Calculated properties

* rhombohedral LiOsF6(10-10) surface (R-3), 4.6 Å thick film: mBEEF ionization energy 8.32 eV
* rutile VO2(1 0 1) surface (P4_2/mnm), 9.5 Å thick film: r²SCAN surface energy 0.97 J/m²
* rhombohedral Sc3Pt4In(10-10) surface (R-3m), 5.3 Å thick film: PBEsol surface energy 1.45 J/m²
* tetragonal Ba2MgF6(1 0 0) surface (I4/mmm), 8.0 Å thick film: HSE06 electron affinity 1.12 eV
* Mg2Si (P-62m), Al substituting for Si (site 2 of 2), 1 in 18: PET-OMAD-S (machine-learned potential) substitution energy 0.66 eV
* monoclinic ScZr2Au6 (C2/m): vdW-DF3-opt2 (remark: doubtful: it includes the strain energy of another functional's geometry) formation energy -0.67 eV per atom
* Cs2K2SnGeF12 (C2): PBEsol volume 21.8 Å³ per atom
* triclinic MgSb2P2O10 (P1), Ge replacing P (site 1 of 2), 1 out of 6: PBEsol net spin moment of the cell 1 μB, largest spin moment on one atom 0.158 μB
* TaMo (Pmmm), (110) surface, 11.7 Å film: r2SCAN+SOC (remark: doubtful: it includes the strain energy of another functional's geometry) surface energy 3.17 J/m²
* BaAl2O4 (P6322), Pb substituting for Al, 25% Pb: BLYP net spin moment of the cell 0.951 μB, largest spin moment on one atom 0.234 μB
* ordered MoSe1.5Te0.5, neutral Se on the Te site in a sheet, relative to the pure elements, supercell of 36 atoms: HSE06 formation energy -0.72 eV
* Ca2AgIn8 (P4/mmm), neutral In interstitial, 44-atom cell, from the pure elements: r2SCAN+D4 (remark: doubtful) formation energy 0.08 eV
* Heusler ScPd2Sn(1 1 0) surface (Fm-3m), 11.5 Å thick film: r2SCAN+SOC work function 3.99 eV
* monoclinic Ti2Mo3Si4 (P2_1/c), Sb replacing Si (next to 4 Mo, 1 Si and 4 Ti), 1 out of 16: MS1 density of states within about 0.4 eV of the Fermi level 0.666 states/eV per atom
* tetragonal ordered Hf0.6Zr0.4C(1 1 0) surface (I4/mmm), 9.3 Å thick film: PBEsol density of states within about 0.2 eV of the Fermi level 0.168 states/eV per atom
* LiNbO3-type ZnSnO3: PBEsol elastic constant C33 252.8 GPa, elastic constant C44 73.25 GPa, Poisson's ratio (Hill average) 0.316, longitudinal speed of sound in a polycrystal 6.496 km/s, transverse speed of sound in a polycrystal 3.371 km/s, elastic Debye temperature 501.5 K